First-principles data

compound, space group, system, method, "distance from Na to its nearest atom (at the core, charge +1) [Å]", "Löwdin charge of Na (at the core, charge +1) [e]", distance of its best site from the core's centre (charge +1) [Å], excess Voronoi volume of its best site in the clean core (charge +1) [%]
hexagonal silicon carbide (SiC), "P63mc, hexagonal", "interstitial Na at the core of the basal 90° Shockley partial dislocation with C core atoms, 4H polytype, Burgers vector 1/3⟨1-100⟩, line along ⟨11-20⟩, glide plane (0001), core structure: glide set, with the single-period reconstruction, one defect per 12.3 Å of line", r2SCAN, 2.19, 0.81, 2.6, 1.1